SbBN2 [R3m], on the lattice of AlBN2 by GGA-PBE → DOS within ~0.2 eV of E_F 0.139 states/eV per atom
AuCu3Sn4 [P2/m], under an applied pressure of 4.5 GPa by SCAN → DOS within ~0.2 eV of E_F 0.301 states/eV per atom
PtPdSi2 [P21/m], uniaxial strain ∥ [001]: +2.4% by SCAN → DOS within ~0.2 eV of E_F 0.262 states/eV per atom
rock-salt ScBi [Fm-3m] by r²SCAN → DOS within ~0.2 eV of E_F 0.154 states/eV per atom, avg. Fermi velocity v_F 6.230 10⁵ m/s
NbWZrS6, sheet, constrained to the NbWReS6 lattice by WC → DOS within ~0.2 eV of E_F 0.417 states/eV per atom
TiGa [P4/nmm], constrained to the TiAl lattice by GGA-PBEsol → DOS within ~0.2 eV of E_F 0.919 states/eV per atom, avg. Fermi velocity v_F 2.685 10⁵ m/s
Ti3PdSi4 [Pm] by GGA-PBE → DOS within ~0.2 eV of E_F 0.674 states/eV per atom
MoSiC2 [P3m1], +1.6% (0001) biaxial strain by GGA-PBE → DOS within ~0.2 eV of E_F 0.303 states/eV per atom, avg. Fermi velocity v_F 3.384 10⁵ m/s, energy difference ΔE with respect to the unstrained lattice 8.015 meV/atom, mean in-plane normal stress in the tension-positive convention 6.577 GPa
NbMo2Se4 [C2/m], +3% strain along [001], no Poisson relaxation by GGA-PBE → DOS within ~0.2 eV of E_F 0.591 states/eV per atom, energy difference ΔE with respect to the unstrained lattice 7.814 meV/atom, uniaxial stress (tension positive) 4.190 GPa
body-centered cubic Nb by r²SCAN → DOS within ~0.2 eV of E_F 1.446 states/eV per atom, avg. Fermi velocity v_F 5.843 10⁵ m/s
PtNiCu6 [P4/mmm], +4.5% biaxial strain in the (001) plane by GGA-PBE → DOS within ~0.2 eV of E_F 0.472 states/eV per atom, energy difference ΔE with respect to the unstrained lattice 11.52 meV/atom, mean in-plane normal stress in the tension-positive convention 2.745 GPa
Nb4VC2N3 [P-6m2] by r²SCAN → DOS within ~0.2 eV of E_F 0.495 states/eV per atom
AgGeF6 [P-1] by DFT-LDA (remark: doubtful) → DOS within ~0.2 eV of E_F 1.050 states/eV per atom, VRH shear modulus G 11.02 GPa, VRH Young's modulus 31.06 GPa, ν (Hill average) 0.409, polycrystalline P-wave velocity 3.698 km/s, transverse wave speed c_T in a polycrystalline solid 1.451 km/s
BaSrRuTiO6 [F-43m] by GGA-PBE (remark: doubtful) → DOS within ~0.2 eV of E_F 0.245 states/eV per atom, largest local spin magnetic moment μ_spin 1.061 Bohr magnetons
Ag3BO3 [R32], uniaxial strain ∥ [0001]: +1.2% by r²SCAN (remark: doubtful: the average over energy may be far from the value at the Fermi level itself, and can even change the other way) → DOS within ~0.2 eV of E_F 0.211 states/eV per atom
rock-salt SiC [Fm-3m], uniaxial strain ∥ [111]: +3.6% by r²SCAN → DOS within ~0.2 eV of E_F 0.152 states/eV per atom, avg. Fermi velocity v_F 6.223 10⁵ m/s
MoPtS4 [P-6m2] by PBE+D3(BJ) → DOS within ~0.2 eV of E_F 0.528 states/eV per atom
Zr2W2C3 [R3m], -0.5% (0001) biaxial strain by GGA-PBEsol → DOS within ~0.2 eV of E_F 0.424 states/eV per atom, energy difference ΔE with respect to the unstrained lattice 0.869 meV/atom, mean in-plane normal stress in the tension-positive convention -2.355 GPa
Ga3AlN3P [P3m1], +1.5% biaxial strain parallel to (0001), zero out-of-plane strain by GGA-PBE → DOS within ~0.2 eV of E_F 0.061 states/eV per atom, energy difference ΔE with respect to the unstrained lattice 5.485 meV/atom, mean in-plane normal stress in the tension-positive convention 4.206 GPa
Zr2CuAuIn [Cmmm] by r²SCAN → DOS within ~0.2 eV of E_F 0.570 states/eV per atom
PbZnSeTe [Fmmm], under an applied pressure of 4 GPa by GGA-PBE → DOS within ~0.2 eV of E_F 0.423 states/eV per atom
EuAgAs [P63/mmc] by GGA-PBEsol (remark: doubtful) → DOS within ~0.2 eV of E_F 0.692 states/eV per atom, DOS spin polarization near E_F 92.57 %
Cd2Ge2P3Cl3 [C2/m] by PBE+D3(BJ) → DOS within ~0.2 eV of E_F 0.288 states/eV per atom
Cu2CdSnO4 [P-3m1], under an applied pressure of 16 GPa by GGA-PBEsol (remark: doubtful) → DOS within ~0.2 eV of E_F 0.384 states/eV per atom